## RuO3(OH) adsorbed on Al-terminated RuAl(100)
rev-vdW-DF2 results
shortest bond from adsorbate Ru to surface Al: 2.68 Å
shortest bond from adsorbate Ru to surface Ru: 2.95 Å
shortest bond from adsorbate O to surface Al: 1.76 Å
longest Ru-O bond length within the adsorbate: 2.23 Å
O-H bond length within the adsorbate: 0.97 Å